We ran CCSD(T)//ωB97X-D3(BJ) on gaseous SeMePh (name: methyl(phenyl)selenium) (remark: not checked against measurements) and found that its vertical ionization energy is 7.86 eV and its adiabatic ionization energy is 7.79 eV.

When gaseous MnOCl (name: chlorooxomanganese) is calculated with r2SCAN-D4//ωB97X-D3(BJ) (remark: not checked against measurements; this method's vertical and adiabatic electronic energies are in an impossible order, so at least one is poor), the vertical ionization energy is 10.01 eV.